Simulation summary

r²SCAN run on Zr2Cr3Mn [C2/m] finished: average spin moment per Mn atom including induced moments = 2.11 Bohr magnetons
r²SCAN run on BaPdSn2Ge [I4mm] finished: interband part of Im ε(ω) at a photon energy of 3 eV = 14, interband part of Im ε(ω) at a photon energy of 5 eV = 5.6